1. rock-salt HfN [Fm-3m], (001) biaxial strain, ε∥ = +2.25%, ε⊥ = 0: MACE-MPA-0 (machine-learned potential) strain energy per atom 22.48 meV per atom, average of the two in-plane principal stresses (tension taken as positive) 12.83 GPa
2. TaNb2VO10 [Pm], +0.75% uniaxial strain along [100]: PBE+D3(BJ) (remark: doubtful) electron effective mass m* 1.47 m_e
3. Cu2GaZn [P4/mmm]: optB86b-vdW DOS within ~0.2 eV of EF 0.247 states/eV per atom, avg. Fermi velocity vF 11.64 10⁵ m/s
4. TaNbB2 [R-3m]: MACE-MPA-0 (machine-learned potential) bulk modulus 288 GPa